## F-bearing amorphous SiO₂, rearranged, one impact of a neutral 15 eV Ar atom, incident along the normal, aimed at a point 0.1 Å from the highest atom, which is F, on a line that passes 0.10 Å from F 0.8 Å above the top and 1.02 Å from Si 0.4 Å below the top, slab at 0 K
PBEsol molecular dynamics results
remark: not checked against measurements; one trajectory, not a mean; a learned potential made the glass
relaxed depth of the Ar that stays (below the host's highest atom, negative above it): 0.9 Å
distance from the Ar that stays to the nearest F atom (after relaxing): 3.62 Å
number of the slab's bonds left broken (between the atoms that remain, after relaxing): 1
number of new bonds in the slab (between the atoms that remain, after relaxing): 2